{"compound": "TaO", "space_group": "I-4m2", "method": "BEEF-vdW", "density of states within about 0.4 eV of the Fermi level [states/eV per atom]": 0.656}